zinc-blende Ge0.5Si0.5, gold substitutional on silicon / DD-RSH-CAM / d_min(Au–Ge), q = +1: 2.45 Å / displacement of Au from the lattice site in charge state +1: 0.15 Å / d_min(Au–Ge), q = 0: 2.43 Å / displacement of Au from the lattice site in charge state 0: 0.11 Å / d_min(Au–Ge), q = -1: 2.42 Å / displacement of Au from the lattice site in charge state -1: 0.06 Å